First-principles data

formula	symmetry	system	functional	remark	result
zinc blende InP	F-43m, #216	Tc substituting for In (Tc_In), ground-state configuration in each charge state	hybrid DFT (HSE06)	a charge isn't stable at this strain	ΔE^f (q = +2, E_F = E_v, hydrostatic, ΔV/V_0 = -1.5%) -50 meV; E_form(ε_biax = -2%) − E_form(ε_biax = 0), (001) plane, q = +2, E_F = E_V 72 meV; E_form(ε_biax = +2%) − E_form(ε_biax = 0), (001) plane, q = +2, E_F = E_V 301 meV; change in defect formation energy at -1% strain under uniaxial stress along [110], charge state +2, Fermi level at the VBM 86 meV
hydroxylated (-111)-oriented monoclinic HfO2 surface with 2.3 × 10¹⁴ terminal and 2.3 × 10¹⁴ bridging OH per cm²	-	band of the symmetric Hf-O stretch of O bonded to two Hf and Mo (mixed with the antisymmetric Mo-F stretch of F bonded to Hf and Mo; Hf-O stretch of OH bonded to two Hf; one mode per cell) at the reacting site before the step O-MoF5* + H2O → O-MoF4(OH)* + HF (earlier: MoF6 binds at O-H and loses F as HF), slab model with a cell area of 1.3 nm²	rev-vdW-DF2	not checked against measurements; other bonds also changed, which the equation doesn't show; less sure, as it couples to atoms that were held	surface-normal component of the infrared intensity per cell 0.2 km/mol
atomic N on the Mo/Si-terminated tetragonal MoSi2(110) surface	-	N coverage 9.3 atoms/nm² (5 per cell), most weakly bound adatom at its most stable site, the rest staying adsorbed	rev-vdW-DF2	the layer reconstructs the surface, and other reconstructions may be lower; metastable, as a structure with another adatom moved lies lower	height h of N above the top atoms of the bare surface 0.66 angstrom; d_min(N–Si) 1.67 angstrom; d_min(N–Mo) 2.24 angstrom; minimum separation between this N and the remaining N adatoms 2.52 angstrom; Bader charge of the nitrogen atom -1.87 e
tetragonal TiAl	P4/mmm, #123	free-standing 1.83 nm thick (110) film, 13-layer film with Al termination top and bottom, indexed on the four-atom cell, 300 K, I ∥ [1-10]	PBEsol on rescaled r²SCAN geometries	not checked against measurements; functionals differ widely on its moments	ballistic conductance normalised to width 16.8 G₀/nm; G_ballistic/A 0.718 ×10¹⁵ S/m²; area-normalized ballistic conductance relative to bulk 0.809; electrical conductivity normalized to the bulk value for the same constant relaxation time 0.720